At the PBEsol level, InSb₂Ga₆Al₃P₁₂ (C2) (remark: doubtful: the cell and its end members may not have kept one structure) shows an excess enthalpy over a mechanical mixture of Amm2 InGa₂AlP₄ and Amm2 SbGa₂AlP₄ of 18.70 meV atom⁻¹.

At the PBEsol level, Mg₄S₂TeSe (Pm) shows an average nearest-neighbor distance around Mg (CN = 4) of 2.567 Å.

At the LDA level, a freestanding sheet of Sn₂Ge₂S₃Te (Pm) (2 layers) (remark: doubtful) shows an electron affinity of 4.68 eV.

At the PBEsol level, the (001) surface of Hf2TiC3 (Immm) (4.8 Å film) shows a density of states N(E) averaged over approximately EF ± 0.2 eV of 0.449 states/eV per atom.